First-principles data

Task: estimate the r²SCAN result for hydrogen interstitial (H_i) in a-InGaZnO₄ quenched at a rate of 3 K/ps (charge +1, as a hydroxyl whose O is bonded to Ga at 1.88 Å, In at 2.18 Å, with the next O 1.7 Å from H) (remark: a learned potential made the glass; this method's wavenumbers just missed their lab check).
Answer: harmonic O-H stretching frequency 3079 cm⁻¹, oxygen–hydrogen bond length 0.997 angstrom and net charge on H by Bader partitioning 0.62 e